First-principles data

| Compound | Space group | System | Theory | Remark | Result |
|---|---|---|---|---|---|
| cyclo[CH(O)CH2CH2CHCHCH]* → chd* + O* on Ru(10-15) | - | chd: 1,3-cyclohexadiene | RPBE//rev-vdW-DF2 | not checked against measurements | reaction energy (each species adsorbed separately) -1.57 eV |
| amorphous In-Ga-Zn oxide (In:Ga:Zn = 5:1:6) | - | O atom (bonded to 2 In, 1 Ga and 1 Zn; 2.68 Å from the defect) at an O vacancy holding one H (charge -1; as H on metal; the missing O was bonded to 4 In; nearest metals In at 1.7 Å, In at 2.2 Å, In at 2.3 Å, In at 2.6 Å and In at 3.7 Å) | DFT-r2SCAN | not checked against measurements; a learned potential made the glass; it may ionize in a larger cell; metals trap two of the electrons, and in HSE06 such forms are almost never as stable as charge +1; without the cell's charged background, about 0.2 eV higher per unit of positive charge; with the core hole its sign may differ | initial-state O 1s binding-energy shift (relative to its element's mean in the defect-free film) 0.04 eV; initial-state O 1s binding-energy shift (relative to the same atom without the defect) -0.16 eV |
| a-In–Ga–Zn–O with cation ratio In:Ga:Zn = 2:1:2 | - | O atom (bonded to 2 In, 1 Ga and 1 Zn at 1.88 to 2.35 Å), melt-quench model no. 2, without defects | r2SCAN with semicore states | such values missed their lab check; a learned potential made the glass | quadrupole coupling C_Q of ¹⁷O -3.97 MHz |
| Tl–Bi pair (neutral atoms, isolated) | - | lowest state found, head-on (180° c.m. scattering), c.m. energies | scalar-relativistic MP2 | not checked against measurements | distance of closest approach (at 300 eV) 1.087 Å |
| zinc monoxide (ZnO) | No. 186 | I2 stacking fault on (0001), electron concentration 10×10²⁰ cm⁻³ | LDA on r2SCAN geometries | not checked against measurements | fault energy 41.4 mJ/m² |
| amorphous Ru80P20 with one added Rh atom | - | initially placed in the largest voids and relaxed, averaged over sites | DFT-r2SCAN | not checked against measurements; a learned potential made the glass | solution energy (against bulk Rh) 0.50 eV |
| CH2NH2* → CH2* + NH2* on Si-terminated TaSi2(10-12) | - | - | RPBE//rev-vdW-DF2 | not checked against measurements; the surface itself rearranges | reaction energy (each species adsorbed separately) -0.65 eV |
| gas-phase reaction HfI4 + H2O → HfI3(OH) + HI | - | - | ωB97M-V//PBE0-D3(BJ) | not checked against measurements; the barrier from the reactants' complex may be much higher | activation enthalpy at 298 K (one step, from separated reactants) 16.3 kJ/mol; Gibbs energy of activation at 298 K and 1 bar (one step, from separated reactants) 55 kJ/mol; Gibbs energy of activation at 500 K and 1 bar (one step, from separated reactants) 82 kJ/mol; Gibbs energy of activation at 700 K and 1 bar (one step, from separated reactants) 108 kJ/mol |
| gaseous BCl3(SMe2) | - | name: trichloro(dimethyl sulfide)boron | ωB97M-V//ωB97X-D3(BJ) | - | S 3p share of the extra electron's orbital in the fragmented anion 83 %; Cl 3p share of the extra electron's orbital in the fragmented anion 9 %; H 1s share of the extra electron's orbital in the fragmented anion 5 %; root-mean-square radius of the extra electron's orbital in the fragmented anion 1.7 Å |
| model structure 2 for the SiO2-on-Si(001) system | - | Si atom (bonded to 1 H at 1.48 Å, 1 O at 1.62 Å and 2 Si at 2.30 to 2.31 Å; bonded to the added H; 2.3 Å into the Si from the interface) at a regular Si-Si bond with added H (charge 0; spin moment 1 μB; 1.8 Å into the Si from the interface) in a stack | DFT-HSE06 | one small model of the interface; atoms move off their sites; the passivant doesn't stay bonded at the defect; the named bond stays whole, and another breaks | intrinsic-atomic-orbital (IAO) charge of Si (ground state) 0.70 e |
| Langmuir–Hinshelwood step CH* + O* → C* + OH* on Ir(211) | - | - | harmonic transition-state theory on optB88-vdW//rev-vdW-DF2 | the same calculation in rev-vdW-DF2 missed its lab check on barriers | log10 of the forward rate constant in s⁻¹ (200 °C, per site at unit coverages) -1.2; log10 of the forward rate constant in s⁻¹ (300 °C, per site at unit coverages) 1.3; log10 of the forward rate constant in s⁻¹ (400 °C, per site at unit coverages) 3.0; log10 of the backward rate constant in s⁻¹ (300 °C, per site at unit coverages) 4.4 |
| uncovered (111) face of CoSi2 with a terminal silicon–cobalt–silicon trilayer | - | C atom (bonded to 3 H and C; one of 2 alike) of intact adsorbed SiH3(NEt2), at a coverage of 0.91/nm² | r2SCAN on r2SCAN+rVV10 geometries | at best metastable, as a reacted form is lower | Bader charge of C (ground state) 0.00 e; Bader charge of C (with the core hole, counting its charge) -1.14 e; adsorbate's gain of Bader electrons with the core hole (which overstates the charge transfer) 0.31; range of the initial-state C 1s shifts over the like atoms (highest less lowest) 0.29 eV |
| LaGa2 | P6/mmm | r2SCAN structure | DFT-HSE06 | the lattice has imaginary phonons at 295 K in one or more functionals | product ρλ of resistivity and mean free path (constant mean free path, along a) 16.2 ×10⁻¹⁶ Ω m²; product ρλ of resistivity and mean free path (constant mean free path, along c) 21.5 ×10⁻¹⁶ Ω m²; product ρλ of resistivity and mean free path (constant mean free path, from the conductivity's mean over directions) 17.7 ×10⁻¹⁶ Ω m² |
| gas-phase dissociative electron attachment e⁻ + ZnCl(dmp) → Zn(dmp) + Cl⁻ | - | dmp: 3-dimethylaminopropyl | PBE0-D3(BJ)//ωB97X-D3(BJ) | not checked against measurements | thermochemical threshold energy at 0 K 1.33 eV |
| gaseous AlH2(OH)⁻ | - | doublet, anion of: dihydrido(hydroxo)aluminium | ωB97X-D3(BJ) | the ion is at best metastable | Hirshfeld charge on the Al atom -0.13 e; least positive Hirshfeld charge on one lone H on the central Al -0.25 e; most positive Hirshfeld charge on one lone H on the central Al -0.24 e; Hirshfeld charge on the hydroxo ligand -0.38 e; Hirshfeld spin population on the Al atom 0.83; lowest Hirshfeld spin population on one lone H on the central Al 0.04 |
| glassy InGaZnO4 | - | O atom (neighbours Ga at 1.86 Å (which has 4 O), In at 2.09 Å (5 O), In at 2.14 Å (6 O)), defect-free quenched configuration #8, spectral broadening 1 eV, measured ZnO peak used as the energy calibration standard | r2SCAN with half a core hole | such values missed their lab check; a learned potential made the glass | onset of the O K-edge absorption (where the cross-section reaches 0.25 Mb) 531.46 eV; centroid of the O K-edge absorption (over 528 to 548 eV) 538.92 eV; peak energy of the O K-edge absorption (1st of 3 peaks) 533.3 eV; peak energy of the O K-edge absorption (2nd of 3 peaks) 538.5 eV; peak energy of the O K-edge absorption (3rd of 3 peaks) 540.8 eV |
| gaseous GaMe2(acac)⁺ | - | doublet, cation of: (acetylacetonato)dimethylgallium | ωB97X-D3(BJ) | - | Hirshfeld charge on the Ga atom 0.61 e; least positive Hirshfeld charge on one methyl ligand 0.01 e; most positive Hirshfeld charge on one methyl ligand 0.23 e; Hirshfeld charge on the acetylacetonato ligand 0.15 e; Hirshfeld spin population on the Ga atom 0.12; lowest Hirshfeld spin population on one methyl ligand 0.10 |
| Cl-covered Si(001)-2×1, strained by +3.0% in its plane | - | reaction SiCl2(g) + Cl* → SiCl3* (insertion in a surface bond) at a surface Si atom, 2.51 nm² cell | rev-vdW-DF2//r2SCAN+rVV10 | not checked against measurements | adsorption energy before reaction (negative if bound) -0.25 eV; reaction energy (from the separated reactants to the product) -1.49 eV |
| cubic scandium sesquioxide | No. 206 | hydrogen interstitial defect, charge state +1 | DFT-r2SCAN | - | Bader charge of Sc (one atom 2.8 Å from the defect's centre) 2.08 e; Bader charge of Sc (one atom 2.9 Å from the defect's centre) 2.07 e; Bader charge of Sc (one atom 3.0 Å from the defect's centre) 2.07 e; Bader charge of O (one atom 3.2 Å from the defect's centre) -1.38 e; Bader charge of O (one atom 3.3 Å from the defect's centre) -1.38 e; Bader charge of O (mean over 2 atoms 3.4 Å from the defect's centre) -1.38 e |
| MoCl5·(CH3)3CNH2 adduct preceding gas-phase protolysis to Mo((CH3)3CNH)Cl4 and HCl | - | multiplicity: doublet | PW6B95-D3(BJ)//ωB97X-D3(BJ) | not checked against measurements | enthalpy at 298 K relative to the separated reactants -114.7 kJ/mol |
| free-standing (100) slab of antipolar orthorhombic (Pbca) ZrO2 with 6 cation layers | - | reference cell for hkl: 10.1 × 5.3 × 5.1 Å, adsorbate loading per face: 4 H2O per 27 Å² | HSE06 on r2SCAN+rVV10 geometries | this method missed its lab check; some molecules are loosely bound and turn easily; sensitive to the arrangement of H; the k-mesh can miss a band edge | ionisation energy (from the bulk band edge, mean of both faces) 8.79 eV |
| Si(001)-2×1 surface with a single subsurface As atom beneath the reactive site, otherwise clean | - | reaction Cl* + H* → HCl(g) (recombinative desorption) at the two atoms of one dimer (Si-Cl and Si-H), in-plane supercell area 2.36 nm² | RPBE//r2SCAN+rVV10 | r2SCAN+rVV10 missed its lab check on barriers; a lower path may exist; no saddle was found | activation barrier 2.32 eV |
| monoclinic hafnium(IV) oxide | - | substitutional iron on the hafnium site, 1 × 10^20 defects per cm^3, each with charge -1 and 5 unpaired electrons, no scattering by free carriers, mean over crystal directions | r2SCAN + T-matrix and Boltzmann transport | this method missed its lab check on dopants that give free carriers; the defect's scattering is probably a little low; leaves out scattering by the defect's spin or reorientation; the host's anharmonic force constants fit less well than usual | lattice thermal conductivity at 300 K (free paths limited by boundaries to 20 nm) 5.00 W/(m K); lattice thermal conductivity at 300 K (free paths limited by boundaries to 100 nm) 7.55 W/(m K); lattice thermal conductivity at 300 K (free paths limited by boundaries to 1000 nm) 10.3 W/(m K) |
| Ce-alloyed polar Pca2₁ ZrO2 with Ce on 12.5% of cation sites | - | zero stress, single Zr28Ce4O64 SQS, homogeneous polarization switching via the tetragonal phase | HSE06 on r2SCAN+rVV10 geometries | not checked against measurements | switching barrier 24.3 meV per formula unit |